{"compound": "α-cristobalite SiO2(101) with a single-silanol density of 4.9 nm⁻²", "system": "reaction Ge-O-H* + ZrCl4 → Ge-O-ZrCl3* + HCl (next cycle's ligand exchange; following O-H* + GeCl4 → O-GeCl3* + HCl and then O-GeCl3* + H2O → O-GeCl2(OH)* + HCl and then O-GeCl2(OH)* + H2O → O-GeCl(OH)2* + HCl and then O-GeCl(OH)2* + H2O → O-Ge(OH)3* + HCl; the grafted Ge is bonded to one O of the surface), 1.63 nm² cell", "method": "r2SCAN+rVV10", "TS bond length of the new H-Cl bond [Å]": 1.40, "TS bond length of the new Zr-O bond [Å]": 2.08, "TS bond length of the scissile O-H bond [Å]": 1.50, "TS bond length of the scissile Zr-Cl bond [Å]": 2.72, "lower bound on the magnitude of the unstable-mode frequency at the transition state [1/cm]": 398}